Within r²SCAN+rVV10, monoclinic O5PmScSi [C2/c, no. 15] is found to have a volume of 12.8 Å³ per atom.
Within DFT-r2SCAN, monoclinic AlB12La2Mn3Si4Sr2 [C2, no. 5] is found to have a lead of parallel spins over the best other order of -103 meV per magnetic atom.